Mg2Br3Cl (space group Cm) by PW91 (remark: doubtful: it includes the strain energy of another functional's geometry) => energy of mixing from MgBr2 and MgCl2 in the P-3m1 structure 4.419 meV/atom